First-principles data

PBEsol run on ScBiS2 (space group C2/c, No. 15), (010) face, 3.6 Å film finished: surface energy = 0.59 J/m2
SevenNet-l3i5 (machine-learned potential) run on WSeO6 (space group R-3, No. 148) finished: excess enthalpy over a mechanical mixture of R-3c WO3 and R-3c SeO3 = 6.285 meV atom⁻¹
rev-vdW-DF2 run on WMoAs2Br2 (space group P3m1, No. 156), neutral Mo on the W site (Mo_W), 24-atom cell, from the pure elements finished: E_form = -0.59 eV
HSEsol run on In2Si2TeS5, sheet (remark: doubtful: it includes the strain energy of another functional's geometry) finished: alloy formation energy referenced to the corresponding InSiTe3 and InSiS3 sheets = 14.46 meV atom⁻¹
LDA run on ZnAl2O4 spinel (space group Fd-3m) finished: theoretical widest gap in the density of states around EF = 4.065 eV, theoretical E_LUMO − E_HOMO = 4.065 eV
r2SCAN run on Cr4CuTe8 (space group F-43m, No. 216) finished: N(E) within ~0.4 eV of EF = 0.365 states/eV per atom, spin polarisation near the Fermi level = 18.93 %, maximum atom-resolved spin moment = 3.167 Bohr magnetons
PBEsol run on MgZn3Ge2Si2O12 (space group P1, No. 1) finished: theoretical energy band gap = 2.87 eV
OFR2 run on YSc2Pd3 (space group P4/mmm) (remark: doubtful: it includes the strain energy of another functional's geometry) finished: enthalpy of formation = -0.86 eV atom⁻¹